Calculated properties

compound; symmetry; functional; remark; formation energy [eV per atom]
monoclinic tantalum niobium oxide TaNbO3; No. 8; DFT-LDA; -; -2.82
trigonal gallium aluminum antimonide GaAl2Sb3; No. 156; PBE+D3; doubtful: it includes the strain energy of another functional's geometry; -0.15